Calculated properties

With r²SCAN+D3(BJ)-ATM, we obtain for neutral boron at an interstitial site in V<sub>2</sub>Ru (I4/mmm) (27-atom cell, Ru-rich) a defect formation energy of 1.8 eV. With MS1, we obtain for the neutral antimony vacancy (site 2 of 2) in Al<sub>3</sub>PAsSb (C222) (72-atom cell, from the pure elements) (remark: doubtful: it includes the strain energy of another functional's geometry) a defect formation energy of 2.2 eV. Calculations on neutral hydrogen at an interstitial site in ZrNbAlC (P-6m2) (32-atom cell, from the pure elements) with hybrid DFT (HSE06) (remark: doubtful: it includes the strain energy of another functional's geometry) yield a defect formation energy of -0.2 eV. Calculations on neutral antisite antimony on the gold sublattice (site 2 of 2) in Au<sub>3</sub>In<sub>2</sub>Sb (C2/m) (36-atom cell, from the pure elements) with DFT (r2SCAN) (remark: doubtful) yield a defect formation energy of 1.0 eV. With SG4, we obtain for the neutral zirconium vacancy (3-fold site) in Zr<sub>3</sub>C<sub>2</sub>Sn (P6<sub>3</sub>/mmc) (36-atom cell, from the pure elements) (remark: doubtful: it includes the strain energy of another functional's geometry) a defect formation energy of 5.5 eV. Calculations on neutral antisite nickel on the zirconium sublattice (next to 5 As, 1 Ni and 4 Pd) in Zr<sub>3</sub>Pd<sub>3</sub>NiAs<sub>4</sub> (Pm) (33-atom cell, from the pure elements) with SevenNet-l3i5 (machine-learned potential) yield a defect formation energy of 2.5 eV. Calculations on the neutral niobium vacancy (site 5 of 5) in Nb<sub>11</sub>W (Immm) (36-atom cell, Nb-rich) with DFT (r2SCAN) yield a defect formation energy of 3.2 eV. Calculations on neutral antisite magnesium on the platinum sublattice in SrMgPt<sub>2</sub>Sn (I-4m2) (25-atom cell, from the pure elements) with DFT (PBEsol) yield a defect formation energy of 1.6 eV. With DFT (PBEsol), we obtain for a neutral Sc-on-Ag antisite in Sc4Pd2AuAg (R-3m) (32-atom cell, from the pure elements) a defect formation energy of 1.3 eV. With DFT-LDA, we obtain for a neutral O interstitial in In2Al3N5 (I-4m2) (50-atom cell, from the pure elements) (remark: doubtful: it includes the strain energy of another functional's geometry) a defect formation energy of -0.1 eV. Calculations on the neutral lanthanum vacancy in CsLa<sub>2</sub>CuSe<sub>4</sub> (Cmcm) (32-atom cell, from the pure elements) with hybrid DFT (HSE06) (remark: doubtful: it includes the strain energy of another functional's geometry) yield a defect formation energy of 8.4 eV. With PET-MAD-S 1.6 (machine-learned potential), we obtain for the neutral platinum vacancy in LiHfPtAl (F-43m) (32-atom cell, from the pure elements) a defect formation energy of 4.8 eV. With SOGGA, we obtain for the neutral antimony vacancy (next to 2 Al and 2 Ga) in Ga<sub>4</sub>Al<sub>2</sub>P<sub>3</sub>Sb<sub>3</sub> (Pm) (24-atom cell, from the pure elements) a defect formation energy of 2.5 eV. With SCAN+rVV10, we obtain for the neutral silver vacancy (4-fold site) in Ag<sub>5</sub>InF<sub>8</sub> (I-4) (28-atom cell, from the pure elements) (remark: doubtful: it includes the strain energy of another functional's geometry) a defect formation energy of 1.1 eV. With DFT (r2SCAN), we obtain for neutral antisite selenium on the sulfur sublattice (next to 3 Sn) in TaSn<sub>2</sub>S<sub>2</sub>Se<sub>4</sub> (P3m1) (36-atom cell, from the pure elements) (remark: doubtful: it includes the strain energy of another functional's geometry) a defect formation energy of 0.2 eV. With DFT (r2SCAN), we obtain for a neutral native selenium interstitial in Pb<sub>5</sub>S<sub>3</sub>SeTe (Imm2) (30-atom cell, from the pure elements) a defect formation energy of 1.1 eV. With BEEF-vdW, we obtain for neutral antisite copper on the aluminum sublattice (next to 6 Al, 4 Cu and 2 Pt) in Pt<sub>3</sub>Cu<sub>2</sub>Al<sub>3</sub> (P4mm) (32-atom cell, from the pure elements) (remark: doubtful: it includes the strain energy of another functional's geometry) a defect formation energy of 0.1 eV. Calculations on the neutral niobium vacancy (site 2 of 4) in Nb<sub>4</sub>W<sub>3</sub> (P1) (35-atom cell, W-rich) with DFT (PBEsol) (remark: doubtful: it relaxed to a cell whose proportions differ from the given one's by over 8%) yield a defect formation energy of 4.1 eV. With r²SCAN-L, we obtain for a neutral Al vacancy (next to 12 Al, 1 La and 1 Rh) in LaRhAl11 (P-1) (26-atom cell, from the pure elements) (remark: doubtful: it includes the strain energy of another functional's geometry) a defect formation energy of 0.7 eV. With r²SCAN+D4, we obtain for the neutral copper vacancy (7-fold site) in Ca<sub>3</sub>Cu<sub>7</sub>Zn<sub>2</sub> (C2/m) (36-atom cell, from the pure elements) (remark: doubtful: it includes the strain energy of another functional's geometry) a defect formation energy of 1.0 eV. Calculations on neutral antisite gold on the gallium sublattice (site 1 of 2) in V<sub>12</sub>AuGa<sub>3</sub> (Pmmm) (32-atom cell, from the pure elements) with DFT (PBEsol) yield a defect formation energy of 0.2 eV. Calculations on a neutral Ba vacancy (site 3 of 3) in Ba4Bi2O (P21/m) (28-atom cell, from the pure elements) with hybrid DFT (HSE06) (remark: doubtful: it includes the strain energy of another functional's geometry) yield a defect formation energy of 3.8 eV. Calculations on a neutral Cr vacancy (4-fold site) in RbCrCl3 (P-1) (30-atom cell, from the pure elements) with WC (remark: not the ground state; doubtful: it includes the strain energy of another functional's geometry) yield a defect formation energy of -0.6 eV. Calculations on the neutral strontium vacancy in SrCuCrS<sub>3</sub> (P2<sub>1</sub>/m) (24-atom cell, from the pure elements) with hybrid DFT (HSE06) (remark: doubtful: it includes the strain energy of another functional's geometry) yield a defect formation energy of 5.6 eV. Calculations on the neutral hafnium vacancy (site 1 of 2) in Hf<sub>2</sub>ZrN<sub>2</sub> (R3m) (35-atom cell, from the pure elements) with hybrid DFT (HSE06) (remark: doubtful: it includes the strain energy of another functional's geometry) yield a defect formation energy of 3.2 eV. Calculations on the neutral carbon vacancy (site 3 of 3) in TiTa<sub>3</sub>Nb<sub>2</sub>C<sub>3</sub> (P3m1) (36-atom cell, from the pure elements) with DFT (r2SCAN) yield a defect formation energy of 2.9 eV. With SevenNet-l3i5 (machine-learned potential), we obtain for the neutral hydrogen vacancy in fcc VH<sub>2</sub> (24-atom cell, V-rich) a defect formation energy of 0.3 eV. Calculations on the neutral vanadium vacancy (12-fold site) in V<sub>5</sub>Cr (P6<sub>3</sub>/mmc) (36-atom cell, V-rich) with DFT (PBEsol) yield a defect formation energy of 2.3 eV. With DFT (PBEsol), we obtain for a neutral In interstitial in Rb2ScInBr6 (R-3) (30-atom cell, from the pure elements) a defect formation energy of 1.8 eV. Calculations on a neutral Sr vacancy in Ba3Sr3AgZn2 (P31m) (27-atom cell, from the pure elements) with hybrid DFT (HSE06) (remark: doubtful: it includes the strain energy of another functional's geometry) yield a defect formation energy of 0.5 eV. Calculations on neutral antisite silicon on the tin sublattice (next to 1 Si and 3 Sn) in Sn<sub>2</sub>GeSi (P6<sub>3</sub>mc) (32-atom cell, from the pure elements) with DFT (PBEsol) yield a defect formation energy of -0.1 eV. With hybrid DFT (HSE06), we obtain for neutral antisite copper on the palladium sublattice (site 2 of 5) in Pd<sub>12</sub>CuSn<sub>3</sub> (P4/mmm) (32-atom cell, from the pure elements) (remark: doubtful: it includes the strain energy of another functional's geometry) a defect formation energy of 0.3 eV.